Within r2SCAN with HSE06 band edges, the O<sub>P</sub> defect in ordered Mg<sub>0.5</sub>Hg<sub>0.5</sub>SiP<sub>2</sub> [I-4] (remark: further charges may be stable) is found to have a 0–0 transition energy for hole capture starting from charge state -1 of 1.27 eV, a lattice relaxation energy for hole capture by the -1 charge state of 0.74 eV, a ⟨ħω⟩ (h⁺ capture, initial q = -1) of 12 meV, a classical barrier for nonradiative hole capture in charge state -1 of 0.09 eV, a photoluminescence peak energy for radiative recombination of a valence-band hole with the defect in charge state -1 of 0.53 eV and a photoluminescence linewidth at room temperature for recombination of a valence-band hole with the defect in charge state -1 of 0.47 eV. Within r2SCAN+rVV10 with HSE06 band edges, the V<sub>Se</sub> defect in BaLaAgSe<sub>2</sub>S [Cmcm] (remark: further charges may be stable) is found to have a luminescence band width at room temperature for capture of an electron by the defect with charge +2 of 0.43 eV.